Hg₂BeSTe₂ [I-4m2] was studied in DFT (PBEsol), where its C44 equals 26.66 GPa, its polycrystalline Poisson's ratio ν (Hill average) equals 0.334, its v_L (polycrystal) equals 3.331 km/s, its shear sound speed (polycrystalline) equals 1.662 km/s and its Debye temperature derived from elastic moduli equals 184.8 K.

HgSbSe₂I [C2/m] was studied in DFT (PBEsol) (remark: doubtful), where its m_e* equals 0.81 mₑ.